Calculated properties

GFN1-xTB (tight binding) predicts that ordered Sn0.5Si1.5GeC in Pmm2 ((001) in-plane biaxial strain of +2%) (remark: doubtful: it relaxed to a cell whose proportions differ from the given one's by over 8%) has a mean density of states in a window of roughly ±0.2 eV centred on EF of 0.198 states/eV per atom, a strain energy of 6.663 meV/atom and a half-trace of the in-plane stress tensor (compression negative) of 3.207 GPa.
DFT (PBE) gives a sheet of YZrCl2 (+3.6% biaxial strain in its plane) a mean density of states in a window of roughly ±0.2 eV centred on EF of 0.915 states/eV per atom, a strain energy of 21.57 meV/atom and a mean in-plane stress (σxx + σyy)/2 (negative in compression) of 3.235 N/m.
PBE+D3(BJ) gives ordered Ti0.5Hf0.5Se2 in P-6m2 (keeping the TiReSe4 lattice) a mean density of states in a window of roughly ±0.2 eV centred on EF of 0.268 states/eV per atom.
DFT (PBE) gives WTaN2 in Pmm2 ((100) in-plane biaxial strain of +3%) a mean density of states in a window of roughly ±0.2 eV centred on EF of 0.425 states/eV per atom, a mean Fermi velocity ⟨vF⟩ of 4.646 10⁵ m/s, a strain energy of 38.87 meV/atom and a half-trace of the in-plane stress tensor (compression negative) of 18.73 GPa.
r²SCAN+D3(BJ) predicts that AlAgOSe in Pmm2 has a mean density of states in a window of roughly ±0.2 eV centred on EF of 0.124 states/eV per atom.
DFT (PBEsol) gives FeMoSi2 in P21 (-1% biaxial strain in the (001) plane) a mean density of states in a window of roughly ±0.2 eV centred on EF of 0.765 states/eV per atom, a maximum spin magnetic moment on a single atom of 0.000 μ_B, a strain energy of 2.579 meV/atom and a half-trace of the in-plane stress tensor (compression negative) of -3.131 GPa.
AM05 gives Hg5STe4 in I4/mmm (on the lattice of Pb5STe4) a mean density of states in a window of roughly ±0.2 eV centred on EF of 0.644 states/eV per atom.
r2SCAN meta-GGA predicts that TiSi in Cmmm ((100) in-plane biaxial strain of +3%) has a mean density of states in a window of roughly ±0.2 eV centred on EF of 0.565 states/eV per atom and a half-trace of the in-plane stress tensor (compression negative) of 5.487 GPa.
r2SCAN meta-GGA gives NbO2 in I4_1/amd (+1% uniaxial deformation along [110]) a mean density of states in a window of roughly ±0.2 eV centred on EF of 0.242 states/eV per atom, a strain energy of 0.872 meV/atom and an applied uniaxial stress (σ > 0 for tension) of 2.465 GPa.
DFT (PBEsol) predicts that hcp Er has a mean density of states in a window of roughly ±0.2 eV centred on EF of 8.040 states/eV per atom, a mean Fermi velocity ⟨vF⟩ of 0.529 10⁵ m/s, a spin polarization P close to the Fermi level of -87.49 % and a maximum spin magnetic moment on a single atom of 2.360 μ_B. Measurements on it find an ordered moment of 9 μB (hcp, for Er, neutron diffraction).
DFT (PBEsol) predicts that NbTiSi4 in Amm2 has a mean density of states in a window of roughly ±0.2 eV centred on EF of 0.412 states/eV per atom.
r2SCAN meta-GGA predicts that Cu2NiAg in F-43m has a mean density of states in a window of roughly ±0.2 eV centred on EF of 0.426 states/eV per atom and a mean Fermi velocity ⟨vF⟩ of 6.179 10⁵ m/s.
WC predicts that a sheet of NbSeTe has a mean density of states in a window of roughly ±0.2 eV centred on EF of 0.938 states/eV per atom.
r2SCAN meta-GGA predicts that PtSb in P6_3/mmc (keeping the NiSb lattice) has a mean density of states in a window of roughly ±0.2 eV centred on EF of 0.301 states/eV per atom and a mean Fermi velocity ⟨vF⟩ of 8.957 10⁵ m/s.
PBE+D3(BJ) gives WNbS4 in Cm ((100) in-plane biaxial strain of -1%) a mean density of states in a window of roughly ±0.2 eV centred on EF of 0.462 states/eV per atom, a strain energy of 3.300 meV/atom and a half-trace of the in-plane stress tensor (compression negative) of -2.724 GPa.
DFT (PBE) gives A-site-ordered perovskite Co2LaBaO6 (+3% shear deformation between [001] and [110]) a mean density of states in a window of roughly ±0.2 eV centred on EF of 0.823 states/eV per atom, a spin polarization P close to the Fermi level of -75.66 %, a maximum spin magnetic moment on a single atom of 1.712 μ_B, a strain energy of 3.255 meV/atom and a τ of 2.960 GPa.
revPBE+D3(BJ) gives InB3N2P2 in Cm a mean density of states in a window of roughly ±0.2 eV centred on EF of 0.152 states/eV per atom.
WC predicts that TaScN2 in P6_3/mmc (+0.75% shear deformation between [11-20] and [0001]) has a mean density of states in a window of roughly ±0.2 eV centred on EF of 0.017 states/eV per atom.
DFT-LDA gives PbHgAuSb2 in Cm a mean density of states in a window of roughly ±0.2 eV centred on EF of 0.386 states/eV per atom.
DFT (PBE) gives LiAu4 in R-3m ((0001) in-plane biaxial strain of -1%) a mean density of states in a window of roughly ±0.2 eV centred on EF of 0.276 states/eV per atom, a strain energy of 1.591 meV/atom and a half-trace of the in-plane stress tensor (compression negative) of -1.197 GPa.
DFT-LDA predicts that D022 Pd3V has a mean density of states in a window of roughly ±0.2 eV centred on EF of 0.881 states/eV per atom, a mean Fermi velocity ⟨vF⟩ of 2.814 10⁵ m/s and a maximum spin magnetic moment on a single atom of 0.000 μ_B.
rSCAN predicts that rock salt HfN has a mean density of states in a window of roughly ±0.2 eV centred on EF of 0.293 states/eV per atom and a mean Fermi velocity ⟨vF⟩ of 11.22 10⁵ m/s.
rev-vdW-DF2 gives TiAlGeN in P-6m2 ((0001) in-plane biaxial strain of -1%) (remark: doubtful: the k-mesh, or the interpolation on it, may be too coarse) a mean density of states in a window of roughly ±0.2 eV centred on EF of 0.344 states/eV per atom.
DFT (PBEsol) predicts that Sn2Au in I4/mmm ((001) in-plane biaxial strain of -2.4%) (remark: doubtful: the k-mesh, or the interpolation on it, may be too coarse) has a mean density of states in a window of roughly ±0.2 eV centred on EF of 0.344 states/eV per atom and a mean Fermi velocity ⟨vF⟩ of 9.617 10⁵ m/s.